First-principles data

Fe3RhO6 [R3], (01-12) surface plane / r²SCAN+U / surface formation energy: 1.39 J/m2
cubic pyrochlore yttrium digermanate / DD-r²SCANH with spin-orbit coupling / calculated band gap: 6.39 eV
lanthanum aluminium oxide [I4/mcm], (100) surface plane / r2SCAN / surface formation energy: 1.50 J/m2
Na3Sc3Zr2O6N2 [R-3m] / r²SCAN+rVV10 / atomic volume: 11.7 Å3/atom
Sr2LaO3 [P-3m1] / r2SCAN / absolute reflectance anisotropy between polarizations at 633 nm: 11 points / average interband ε_2 from 800 to 2500 nm: 3.8 / spectrally averaged (700–1350 nm) volume-normalised absorption of a small nanosphere in water: 29.0 μm² per μm³ / spectrally averaged (400–700 nm) volume-normalised absorption of a small nanosphere in water: 19.5 μm² per μm³
LiInSi [P63mc], (21-30) surface plane / r²SCAN+rVV10 / surface formation energy: 0.89 J/m2
AgCu3O2 [Ibam], temperature: 300 / r²SCAN+U / phonon thermal conductivity in the c direction at room temperature from the BTE with r2SCAN+U force constants: 1.69 W/mK
V2Mo2O11 [Pmn21] / r²SCAN+U / high-frequency dielectric constant ε_∞: 5.32 / lowest optical phonon frequency: 42 cm^-1 / highest zone-centre phonon wavenumber with the longitudinal-optical (LO) correction: 1071 cm^-1 / maximum refractive index n over all polarization directions: 2.57 / maximum principal-axis Born charge Z* for Mo: 10.43 e